Simulation summary

When the band of the C-H stretch of CH3 bonded to N (the higher in wavenumber of 2 such; 2 modes per cell) at the reacting site after the step Ge-H* + SiMe3(NMe2) → Ge-NMe2* + SiHMe3 on Ge(100)-(2×1), with one H on each dimer atom (1.3 nm² cell) is calculated with rev-vdW-DF2 (remark: not checked against measurements; the product may have lower forms), the integrated IR absorption intensity per cell, polarised along the surface normal is 32 km/mol.

When Hf(MeCp)2Me(OMe) adsorbed on Si(100)-(2×1), with one OH and one H on each dimer, and every OH on the same side of the row (molecular adsorption, coverage 0.42 nm⁻²) is calculated with r2SCAN+rVV10, the surface preparation energy (distortion to the adsorption geometry) is 0.29 eV, the deformation energy of the adsorbate is 0.16 eV, the adsorbate-slab interaction energy, excluding deformation energies is -1.40 eV and the Ec^nl contribution to E_ads is -0.53 eV.

When an inhibitor layer of acetone (bound by acetone → C3H5O* + ½ H2) on clean Ru(0001) (supercell area of 1.57 nm²) is calculated with RPBE//r2SCAN+rVV10 (remark: r2SCAN+rVV10 missed its lab check on layers' densities and losses), the reaction energy per added molecule from 0 to 0.6 per nm² is 0.19 eV, the reaction energy per added molecule from 0.6 to 1.3 per nm² is 0.19 eV, the reaction energy per added molecule from 1.3 to 1.9 per nm² is 0.44 eV, the reaction energy per added molecule from 1.9 to 2.5 per nm² is 0.32 eV, the reaction energy per added molecule from 2.5 to 3.8 per nm² is 0.57 eV and the reaction energy per added molecule from 3.8 to 4.4 per nm² is 1.23 eV.

We ran rev-vdW-DF2 on atomic F on the stepped Mo(321) surface (F at 1.8 at./nm², strongest binding site) and found that its lowest of the three vibrational frequencies of F (host atoms fixed) is 121 cm-1, its wavenumber ν̃ of the second highest of three localised fluorine vibrations in a static lattice is 236 cm-1 and its vibrational wavenumber of F in the frozen host (highest of its three modes) is 416 cm-1.

We ran scalar-relativistic Hartree-Fock on an isolated pair of neutral Mn and Ag atoms (lowest electronic state found, classical scattering by the repulsive part of the potential, by centre-of-mass energy) (remark: not checked against measurements) and found that its cross section for momentum transfer at an energy of 100 eV is 4.30 Å², its cross section for momentum transfer at an energy of 300 eV is 2.55 Å², its cross section for momentum transfer at an energy of 1000 eV is 1.39 Å² and its cross section for momentum transfer at an energy of 3000 eV is 0.745 Å².

When a substitutional nitrogen impurity at the oxygen site complexed with a substitutional carbon impurity at the oxygen site in m-hafnium dioxide (most favourable atomic arrangement for each defect charge) is calculated with DFT (r2SCAN) (remark: not checked against measurements), the min eig(Pij), elastic dipole tensor, q = +3, EF − E_VBM = 0 (positive for expansion) is 0.7 eV, the middle eigenvalue of the elastic dipole tensor, charge state +3, EF at the valence band maximum (positive for lattice expansion) is 6.3 eV and the largest principal value of the elastic dipole tensor in charge state +3 with the Fermi level at the VBM (positive for lattice expansion) is 12.4 eV.

We ran transition-state theory on r2SCAN+rVV10 on RuO4 adsorbed on a full inhibitor layer of acetylacetone (enol) (bound by Hacac → C5H7O2* + ½ H2; 3.4 per nm²) on bare TiN(100) surface (supercell area of 1.78 nm²) (remark: not checked against measurements; each molecule is taken to wait as the bound ion; it binds more strongly between the inhibitors; its electronic state is in doubt; the adsorbed precursor is ionized, so this holds only at about one per cell; with estimated vibrations) and found that its Arrhenius activation energy of molecular desorption at 250 °C is 1.53 eV, its base-10 logarithm of the Arrhenius A factor for non-dissociative desorption in s⁻¹ at 250 °C is 15.4, its log10 of the rate constant for non-dissociative desorption in s⁻¹ at 150 °C is -2.8, its log10 of the rate constant for non-dissociative desorption in s⁻¹ at 250 °C is 0.7 and its log10 of the rate constant for non-dissociative desorption in s⁻¹ at 350 °C is 3.0.

We ran optB88-vdW//rev-vdW-DF2 on TaBr5(ads) → TaBr4(ads) + Br(ads) on Si-terminated TaSi2(10-12) (remark: this method puts whole depositions too far uphill) and found that its reaction energy at infinite separation of the adsorbed species is -0.78 eV.

When the L12 Al3Sc(111) / 6 atomic planes of rock-salt TiN(001) / L12 Al3Sc(111) junction (bottom layer first, surface-cell ratio 3:10:3, strain ≤ 2.3%, close-packed directions parallel, both leads aligned) is calculated with DFT (r2SCAN) (remark: an idealized interface), the interlayer spacing at the bottom Al3Sc/TiN interface is 2.56 Å, the shortest Al–N interatomic distance at the lower Al3Sc/TiN interface is 2.09 Å, the shortest Al–Ti interatomic distance at the lower Al3Sc/TiN interface is 2.81 Å, the shortest Sc–N interatomic distance at the lower Al3Sc/TiN interface is 2.35 Å and the shortest Sc–Ti interatomic distance at the lower Al3Sc/TiN interface is 3.03 Å.

When the metathesis reaction BCl3 + SiH4 → BHCl2 + SiH3Cl in the gas phase is calculated with PW6B95-D3(BJ)//ωB97X-D3(BJ) (remark: not checked against measurements), the singlet TS enthalpy relative to isolated reactants (T = 298 K) is 90.7 kJ mol⁻¹.

We ran HISS on the C interstitial at SiO2/4H-SiC interfaces on the two polar faces (2.1 Å into the amorphous SiO2 from interface 1, the Si face, (0001), of 4H-SiC against SiO2, bonded to 1 O at charge +2, bonded to 1 H + 1 O + 1 Si at charge -1, Fermi level at the VBM of 4H-SiC, against graphite) (remark: one site in one model; the defect moves or rebonds away from this site; its depth differs with its charge; not checked against measurements) and found that its formation energy, charge state +2 is 0.30 eV.

When AlMe adsorbed on hydroxylated α-Al2O3(0001), with 15.3 bridging OH per nm² (coverage 0.73 per nm², reacted: AlCH4 (with H from the surface, on O)) is calculated with r2SCAN+rVV10 (remark: not checked against measurements; other products may be lower), the adsorption energy of the reacted state relative to the gas-phase molecule (negative if exothermic) is -4.06 eV.

We ran transition-state theory on ωB97M-V//r2SCAN+rVV10 with a CCSD(T) cluster correction on the reaction O-H* + SiH2I2 → O-SiH2I* + HI (first ligand exchange) on a-SiO2 surface, OH coverage 4.1 nm⁻² (surface supercell of 1.45 nm²) (remark: r2SCAN+rVV10 missed its lab check on barriers; one patch of a glass that a learned potential made) and found that its lg(k/s⁻¹), adsorbed state → TS, at 300 °C is 2.6 and its lg(k/s⁻¹), adsorbed state → TS, at 400 °C is 3.9.

When SiC (polytype 4H, P63mc) with 7.6×10²⁰ cm⁻³ of Sb impurities at 1.56% occupancy of the C sublattice (periodic neutral impurity centers of 3m symmetry, hexagonal site with a first shell of 4 Si, pristine r2SCAN lattice vectors, non-SOC calculation) is calculated with LAK on r2SCAN geometries (remark: the same calculation in HSE06 missed its lab check; another form is close in energy, and other methods may prefer it), the theoretical Δ(EC − EV) of the pristine host with the same density n of jellium-compensated electrons is -0.019 eV, the electron optical effective mass (undoped host, same electron concentration, jellium background) is 0.432 m_e and the unscreened plasma energy Ep of the undoped host with an equal conduction-electron density on a uniform positive background is 1.55 eV.

When a single Mo adatom at a close-packed step of fcc Co(100) is calculated with RPBE (remark: the same calculation in r2SCAN+rVV10 missed its lab check on metal adatoms; the adatom is metastable, as it's lower once it enters or rearranges the surface), the E_ads at the step foot (vs. free atom, negative = bound) is -4.045 eV.

When the aqueous cleavage of the Si-O bond of Si(OSiH3)3-OSiH3 (a cluster model of SiO2) by HF (3 further explicit waters, etchant at 1 mol/L, associative path) is calculated with r2SCAN-D4/SMD//B3LYP-D4 (remark: this method missed its lab check; the change with temperature is unreliable), the log10 of the Eyring rate constant per bond (s⁻¹) at 80 °C and 1 M etchant is 2.1.

We ran DLPNO-CCSD(T)/CBS//B3LYP-D4 plus ωB97M-V/SMD solvation on the aqueous cleavage of the Si-H bond of Si(OSiH3)(SiH3)2-H (a cluster model of silicon's native oxide) by F⁻ (associative pathway, 3 additional explicit waters, etchant concentration 1 mol/L) (remark: this method missed its lab check) and found that its free energy of activation ΔG_act (25 °C, max. rise from reactants or any prior minimum) is 99.5 kJ mol⁻¹ and its log10 of the Eyring rate constant per bond (s⁻¹) at 25 °C and 1 M etchant is -4.6.

When an In atom (neighbours O at 2.16, 2.17, 2.19, 2.20, 2.29 and 2.33 Å; nearest metal Zn at 3.04 Å; 5.35 Å from the defect) at an O vacancy (charge +1; the missing O was bonded to 2 In and 1 Zn; nearest metals In at 1.9 Å, In at 1.9 Å, Zn at 2.9 Å, Zn at 3.4 Å and Ga at 3.6 Å) in amorphous InGaZnO4 is calculated with HSE06 on r2SCAN geometries (remark: not checked against measurements; a learned potential made the glass; this method's Ga and In couplings were 30 to 70% too small in two measured radicals; the isotropic part lacks core polarization; this form is never the stable one in HSE06), the a_iso(¹¹⁵In) is 14.2 MHz, the smallest-magnitude principal value of the ¹¹⁵In hyperfine tensor is 13.3 MHz, the ¹¹⁵In HFCC (intermediate-magnitude principal component) is 13.3 MHz and the ¹¹⁵In HFCC (largest-magnitude principal component) is 16.0 MHz.

We ran ωB97M-V//PBE0-D3(BJ) on the gas-phase reaction GeH3(CF3) → GeH2 + CHF3 (remark: not checked against measurements) and found that its 298 K reaction enthalpy is 113.2 kJ mol⁻¹, its ΔG_rxn at 298 K and 1 bar is 67 kJ mol⁻¹, its ΔG_rxn at 500 K and 1 bar is 36 kJ mol⁻¹ and its ΔG_rxn at 700 K and 1 bar is 7 kJ mol⁻¹.

When an O atom (neighbours Ga at 1.86 Å (which has 4 O), Ga at 1.93 Å (5 O), In at 2.04 Å (5 O); 2.59 Å from the defect) at interstitial H (charge 0; as unbonded H; nearest metals Ga at 2.2 Å, Ga at 2.9 Å, Ga at 3.0 Å, Ga at 3.1 Å and Ga at 3.1 Å) in amorphous indium-gallium oxide (1:5 In:Ga) is calculated with LAK on r2SCAN geometries (remark: a learned potential made the glass; this form is never the stable one in HSE06), the s contribution to the local spin moment in the PAW sphere is 0.001 electrons and the on-site p spin magnetisation within the PAW radius is 0.031 electrons.

We ran r2SCAN+rVV10//rev-vdW-DF2 on Al* on Al-terminated RuAl(100) (A = 1.07 nm²) (remark: not checked against measurements; at best metastable in rev-vdW-DF2) and found that its mean formation energy per adsorbate under Al-rich conditions (μ_Al of the bulk solid) at 14.9 nm⁻² is 0.05 eV and its mean formation energy per adsorbate under Al-rich conditions (μ_Al of the bulk solid) at 16.7 nm⁻² is 0.16 eV.

When the metathesis reaction WOF4 + AlH(CH3)2 → WH(O)F3 + Al(CH3)2F in the gas phase is calculated with ωB97X-D3(BJ), the entropy change of the reaction at 298 K and 1 bar is 18.7 J/(mol K) and the ΔZPE_rxn is 4.3 kJ mol⁻¹.

We ran r2SCAN+rVV10 on a top Pb atom (originally bonded to 7 F) carrying 1 acac (the surface has 1 F fewer) on PbF2 (β polymorph), (111) surface (cell area 1.35 nm²) and found that its Bader partial charge on the lead atom is 1.59 e, its Σq_Bader over the ligands is -0.80 e, its Pb atom outward displacement is -0.09 Å, its shortest surface bond of the Pb atom is 2.36 Å and its Nb(Pb–surface), remaining is 5.

We ran transition-state theory on rev-vdW-DF2//r2SCAN+rVV10 (no better than guessing on published processes) on the initial uptake of tricarbonyl(trimethylenemethane)ruthenium after the inhibitor acetylacetone (enol) (100 Pa; a layer with a one-molecule gap in each cell wherever it stays) on bare TiN(100) versus amorphous SiO2 with 4.1 OH per nm² (precursor at 10 Pa) (remark: this method missed its lab check on sticking probabilities; first steps on ideal surfaces, not a film's selectivity; one patch of a glass that a learned potential made; the limits are for a further step that takes 1 s or no time; the reference surface relaxed to a lower form; the slab has a lower form; this approach missed its lab check on selectivity; uptake on TiN(100) may be too low) and found that its lower end of the estimated range of log10 of the TiN(100) versus SiO2 uptake-rate ratio at 250 °C is -21.6, its lower end of the estimated range of log10 of the TiN(100) versus SiO2 uptake-rate ratio at 350 °C is -18.3, its upper bound of the log10 uptake-rate ratio of TiN(100) to SiO2 at 250 °C is -19.2 and its upper bound of the log10 uptake-rate ratio of TiN(100) to SiO2 at 350 °C is -14.2.